With TASK, we obtain for a near-interfacial O_i defect in a heterostructure of a-Al₂O₃ on bixbyite In₂O₃(001) (2.7 Å into the amorphous Al2O3 from interface 2, bonded to 1 Al + 1 In + 1 O at charge +2, bonded to 3 Al at charge -2) (remark: one site in one model; shallow levels aren't counted; the defect moves or rebonds away from this site; its depth differs with its charge) a thermodynamically stable charge state q at E_F = E_v of bixbyite In₂O₃ of 2 e and an equilibrium charge state (E_F at the CBM of bixbyite-type In₂O₃) of -2 e.